Simulation summary

Task: estimate the harmonic transition-state theory on r²SCAN+rVV10//rev-vdW-DF2 result for *CHC → *C2 + *H on the Co/Si-terminated CoSi2(110) facet (remark: the same calculation in rev-vdW-DF2 missed its lab check on barriers).
Answer: log₁₀ of the forward rate constant k_f (s⁻¹) at 200 °C -0.4, log₁₀ of the forward rate constant k_f (s⁻¹) at 300 °C 2.0, log₁₀ of the forward rate constant k_f (s⁻¹) at 400 °C 3.7 and log10 of the reverse rate constant in s⁻¹ at 300 °C, per site at unit coverages 4.0

Q: What does harmonic transition-state theory on RPBE//rev-vdW-DF2 give for cyclo[CH2CH2CH2CH2CH2CH](ads) → cyclo[CH2CH2CH2CH2CHCH](ads) + H(ads) over Al-terminated Al3Ti (110)?
A: The log₁₀ of the forward rate constant k_f (s⁻¹) at 200 °C is 0.5, the log₁₀ of the forward rate constant k_f (s⁻¹) at 300 °C is 2.7, the log₁₀ of the forward rate constant k_f (s⁻¹) at 400 °C is 4.3 and the log10 of the reverse rate constant in s⁻¹ at 300 °C, per site at unit coverages is 4.2.

Task: estimate the harmonic transition-state theory on r²SCAN+rVV10//rev-vdW-DF2 result for HCOOH* → COOH* + H* on Rh(111) precovered with 3.0 CH2CHCH2/nm² (surface cell area 1.01 nm²) (remark: the same calculation in rev-vdW-DF2 missed its lab check on clean surfaces' barriers; the slab's lower magnetic state isn't used).
Answer: log₁₀ of the forward rate constant k_f (s⁻¹) at 200 °C 11.4, log₁₀ of the forward rate constant k_f (s⁻¹) at 300 °C 11.7, log₁₀ of the forward rate constant k_f (s⁻¹) at 400 °C 11.9 and log10 of the reverse rate constant in s⁻¹ at 300 °C, per site at unit coverages 2.8

Task: estimate the harmonic transition-state theory on rev-vdW-DF2 result for the reaction CNH2* → NH2* + C* on Si-terminated hexagonal MoSi2(10-11) (remark: this method missed its lab check on barriers).
Answer: log₁₀ of the forward rate constant k_f (s⁻¹) at 200 °C -1.0, log₁₀ of the forward rate constant k_f (s⁻¹) at 300 °C 1.4, log₁₀ of the forward rate constant k_f (s⁻¹) at 400 °C 3.1 and log10 of the reverse rate constant in s⁻¹ at 300 °C, per site at unit coverages -7.1

Task: estimate the harmonic transition-state theory on RPBE//rev-vdW-DF2 result for the reaction Si2H6* + Br* → SiH3SiH2* + HBr* on Si-terminated ZrSi2(021) (axes c < a < b) (remark: a pose with a barely broken bond is lower; probably too high; only an estimate, as no saddle converged).
Answer: log10 of the forward reaction rate per site in s⁻¹ at unit coverages and 200 °C 6.0, log10 of the forward reaction rate per site in s⁻¹ at unit coverages and 300 °C 7.4 and log10 of the forward reaction rate per site in s⁻¹ at unit coverages and 400 °C 8.4

Q: What does harmonic transition-state theory on rev-vdW-DF2 give for the splitting of CH3C(CH2)(CH3)N* into CH3C(CH3)N* and CH2* on the TaSi2(10-12) surface with silicon as the outermost layer (remark: this method missed its lab check on barriers; the barrier may be far too high, as the path may not begin at the reactant's lowest pose)?
A: The log₁₀ of the forward rate constant k_f (s⁻¹) at 200 °C is -0.3, the log₁₀ of the forward rate constant k_f (s⁻¹) at 300 °C is 2.2 and the log₁₀ of the forward rate constant k_f (s⁻¹) at 400 °C is 3.9.

Q: What does harmonic transition-state theory on rev-vdW-DF2 give for MoO2Cl2* + B* → MoO2Cl* + BCl* on Mo(321) (remark: this method missed its lab check on barriers; only an estimate, as no saddle converged)?
A: The log10 of the forward reaction rate per site in s⁻¹ at unit coverages and 200 °C is 0.8, the log10 of the forward reaction rate per site in s⁻¹ at unit coverages and 300 °C is 3.0, the log10 of the forward reaction rate per site in s⁻¹ at unit coverages and 400 °C is 4.6 and the log10 of the reverse rate constant in s⁻¹ at 300 °C, per site at unit coverages is 3.4.

Q: What does harmonic transition-state theory on RPBE//rev-vdW-DF2 give for the reaction Ir(MeCp)(chd)* → Ir(cyclo[CH2CHCHCHCHCH])(MeCp)* + H* on Ir(111) precovered with 7.4 O per nm² (1.61 nm² cell, chd: 1,3-cyclohexadiene) (remark: an adsorbed state may be short-lived; may be too fast, as any rise to the separated fragments isn't counted; the reactant is unbound in this method, so this means little)?
A: The log₁₀ of the forward rate constant k_f (s⁻¹) at 200 °C is 12.9, the log₁₀ of the forward rate constant k_f (s⁻¹) at 300 °C is 13.0 and the log₁₀ of the forward rate constant k_f (s⁻¹) at 400 °C is 13.1.

Q: What does harmonic transition-state theory on optB88-vdW//rev-vdW-DF2 give for the fragmentation of surface-bound SiI into adsorbed I and Si atoms on the Si-terminated (011) facet of PtSi (Miller indices for b < a < c) (remark: the same calculation in rev-vdW-DF2 missed its lab check on barriers)?
A: The log₁₀ of the forward rate constant k_f (s⁻¹) at 200 °C is 11.6, the log₁₀ of the forward rate constant k_f (s⁻¹) at 300 °C is 11.8, the log₁₀ of the forward rate constant k_f (s⁻¹) at 400 °C is 11.9 and the log10 of the reverse rate constant in s⁻¹ at 300 °C, per site at unit coverages is 9.6.

Q: What does harmonic transition-state theory on optB88-vdW//rev-vdW-DF2 give for dissociation of adsorbed SiHF into adsorbed SiF and an adsorbed H atom on Ni-terminated δ-Ni2Si(100) (axes b < a < c) (remark: the same calculation in rev-vdW-DF2 missed its lab check on barriers)?
A: The log₁₀ of the forward rate constant k_f (s⁻¹) at 200 °C is 11.0, the log₁₀ of the forward rate constant k_f (s⁻¹) at 300 °C is 11.4, the log₁₀ of the forward rate constant k_f (s⁻¹) at 400 °C is 11.7 and the log10 of the reverse rate constant in s⁻¹ at 300 °C, per site at unit coverages is 12.1.

Q: What does harmonic transition-state theory on rev-vdW-DF2 give for the dissociation of adsorbed SiClF into adsorbed SiF and Cl on Si/Ti-terminated C54 TiSi2(131) (a < b < c setting) (remark: this method missed its lab check on barriers; no saddle was found on the path)?
A: The log₁₀ of the forward rate constant k_f (s⁻¹) at 200 °C is 13.0, the log₁₀ of the forward rate constant k_f (s⁻¹) at 300 °C is 13.1, the log₁₀ of the forward rate constant k_f (s⁻¹) at 400 °C is 13.1 and the log10 of the reverse rate constant in s⁻¹ at 300 °C, per site at unit coverages is 8.8.

Task: estimate the harmonic transition-state theory on RPBE//rev-vdW-DF2 result for the reaction Al(N(CH3)2)(CH3)* → Al(CH3)* + N(CH3)2* on Al-terminated γ-TiAl(110).
Answer: log₁₀ of the forward rate constant k_f (s⁻¹) at 200 °C 6.4, log₁₀ of the forward rate constant k_f (s⁻¹) at 300 °C 7.6, log₁₀ of the forward rate constant k_f (s⁻¹) at 400 °C 8.5 and log10 of the reverse rate constant in s⁻¹ at 300 °C, per site at unit coverages 8.8

Task: estimate the harmonic transition-state theory on RPBE//rev-vdW-DF2 result for CCHCH(O)CHCHC* → CCHCHC(O)CHC* + H* on Ru(10-15).
Answer: log₁₀ of the forward rate constant k_f (s⁻¹) at 200 °C 7.0, log₁₀ of the forward rate constant k_f (s⁻¹) at 300 °C 8.2, log₁₀ of the forward rate constant k_f (s⁻¹) at 400 °C 9.1 and log10 of the reverse rate constant in s⁻¹ at 300 °C, per site at unit coverages 0.7

Task: estimate the harmonic transition-state theory on r²SCAN+rVV10//rev-vdW-DF2 result for the reaction CCCCC* → CCC* + C2* on Al/Ni-terminated NiAl(110) (remark: the same calculation in rev-vdW-DF2 missed its lab check on barriers).
Answer: log₁₀ of the forward rate constant k_f (s⁻¹) at 200 °C -1.8, log₁₀ of the forward rate constant k_f (s⁻¹) at 300 °C 0.6, log₁₀ of the forward rate constant k_f (s⁻¹) at 400 °C 2.3 and log10 of the reverse rate constant in s⁻¹ at 300 °C, per site at unit coverages 1.9

Q: What does harmonic transition-state theory on optB88-vdW//rev-vdW-DF2 give for cyclo[CH2CH2CHCHCH]* dissociation to CpH* and H* over Al/Co-terminated CoAl(110) (remark: the same calculation in rev-vdW-DF2 missed its lab check on barriers)?
A: The log₁₀ of the forward rate constant k_f (s⁻¹) at 200 °C is 8.3, the log₁₀ of the forward rate constant k_f (s⁻¹) at 300 °C is 9.0, the log₁₀ of the forward rate constant k_f (s⁻¹) at 400 °C is 9.5 and the log10 of the reverse rate constant in s⁻¹ at 300 °C, per site at unit coverages is 3.1.

Task: estimate the harmonic transition-state theory on rev-vdW-DF2 result for the reaction CHCHO* + O* → CHCO* + OH* on W(110) (remark: this method missed its lab check on barriers).
Answer: log10 of the forward reaction rate per site in s⁻¹ at unit coverages and 200 °C -7.8, log10 of the forward reaction rate per site in s⁻¹ at unit coverages and 300 °C -4.1, log10 of the forward reaction rate per site in s⁻¹ at unit coverages and 400 °C -1.6 and log10 of the reverse rate constant in s⁻¹ at 300 °C, per site at unit coverages 1.7

Q: What does harmonic transition-state theory on r²SCAN+rVV10//rev-vdW-DF2 give for the reaction SiN(C(CH3)(NCH(CH3)2))(CH(CH3)2)* → iPr-amd* + Si* on Cu(111) (iPr-amd: N,N'-diisopropylacetamidinate) (remark: the same calculation in rev-vdW-DF2 missed its lab check on barriers)?
A: The log₁₀ of the forward rate constant k_f (s⁻¹) at 200 °C is 3.8, the log₁₀ of the forward rate constant k_f (s⁻¹) at 300 °C is 5.3, the log₁₀ of the forward rate constant k_f (s⁻¹) at 400 °C is 6.4 and the log10 of the reverse rate constant in s⁻¹ at 300 °C, per site at unit coverages is 10.4.

Q: What does harmonic transition-state theory on RPBE//rev-vdW-DF2 give for *CH3CH → *CH2CH + *H on the Al/Rh-terminated RhAl(110) facet?
A: The log₁₀ of the forward rate constant k_f (s⁻¹) at 200 °C is 7.2, the log₁₀ of the forward rate constant k_f (s⁻¹) at 300 °C is 8.2, the log₁₀ of the forward rate constant k_f (s⁻¹) at 400 °C is 8.9 and the log10 of the reverse rate constant in s⁻¹ at 300 °C, per site at unit coverages is 5.8.

Task: estimate the harmonic transition-state theory on rev-vdW-DF2 result for the reaction Mo(C6H6)2* → Mo(cyclo[CCHCHCHCHCH])(C6H6)* + H* on Si-terminated Mo3Si(110) (remark: this method missed its lab check on barriers; the barrier may be too low, as DFT didn't follow the whole path).
Answer: log₁₀ of the forward rate constant k_f (s⁻¹) at 200 °C 6.7, log₁₀ of the forward rate constant k_f (s⁻¹) at 300 °C 7.7, log₁₀ of the forward rate constant k_f (s⁻¹) at 400 °C 8.4, log10 of the reverse rate constant in s⁻¹ at 300 °C, per site at unit coverages -5.1 and log10 of the reactive sticking coefficient at 300 °C -0.7

Task: estimate the harmonic transition-state theory on r²SCAN+rVV10//rev-vdW-DF2 result for CH3OH* → CH2OH* + H* on the Mo/N-terminated β-Mo2N(001) surface (remark: the same calculation in rev-vdW-DF2 missed its lab check on barriers).
Answer: log₁₀ of the forward rate constant k_f (s⁻¹) at 200 °C 4.5, log₁₀ of the forward rate constant k_f (s⁻¹) at 300 °C 5.8, log₁₀ of the forward rate constant k_f (s⁻¹) at 400 °C 6.7 and log10 of the reactive sticking coefficient at 300 °C -1.3

Task: estimate the harmonic transition-state theory on optB88-vdW//rev-vdW-DF2 result for CH2N(ads) → CH2(ads) + N(ads) on Si-terminated RhSi(011) (MnP type, axes b < a < c) (remark: the same calculation in rev-vdW-DF2 missed its lab check on barriers).
Answer: log₁₀ of the forward rate constant k_f (s⁻¹) at 200 °C -9.3, log₁₀ of the forward rate constant k_f (s⁻¹) at 300 °C -5.6, log₁₀ of the forward rate constant k_f (s⁻¹) at 400 °C -3.0 and log10 of the reverse rate constant in s⁻¹ at 300 °C, per site at unit coverages 3.3

Task: estimate the harmonic transition-state theory on r²SCAN+rVV10//rev-vdW-DF2 result for the reaction SiH3Cl* → SiH2Cl* + H* on Si-terminated Mo5Si3(110) (remark: the same calculation in rev-vdW-DF2 missed its lab check on barriers; the barrier may be too low, as DFT didn't follow the whole path; it probably has a faster way to split).
Answer: log₁₀ of the forward rate constant k_f (s⁻¹) at 200 °C 12.7, log₁₀ of the forward rate constant k_f (s⁻¹) at 300 °C 12.7, log₁₀ of the forward rate constant k_f (s⁻¹) at 400 °C 12.7, log10 of the reverse rate constant in s⁻¹ at 300 °C, per site at unit coverages 6.4 and log10 of the reactive sticking coefficient at 300 °C 0.0

Q: What does harmonic transition-state theory on RPBE//rev-vdW-DF2 give for the reaction cyclo[CCCHCHCH]* → CCHCHCHC* on Al/Ir-terminated IrAl(110) (remark: the barrier may be too low, as DFT didn't follow the whole path)?
A: The log₁₀ of the forward rate constant k_f (s⁻¹) at 200 °C is 4.1, the log₁₀ of the forward rate constant k_f (s⁻¹) at 300 °C is 5.7, the log₁₀ of the forward rate constant k_f (s⁻¹) at 400 °C is 6.8 and the log10 of the reverse rate constant in s⁻¹ at 300 °C is 2.6.

Q: What does harmonic transition-state theory on rev-vdW-DF2 give for the elementary step Ta(NH2)I* → Ta(NH)I* + H* on the N-terminated (10-11) surface of ε-phase TaN (remark: this method missed its lab check on barriers)?
A: The log₁₀ of the forward rate constant k_f (s⁻¹) at 200 °C is 5.6, the log₁₀ of the forward rate constant k_f (s⁻¹) at 300 °C is 6.9, the log₁₀ of the forward rate constant k_f (s⁻¹) at 400 °C is 7.8 and the log10 of the reverse rate constant in s⁻¹ at 300 °C, per site at unit coverages is -2.6.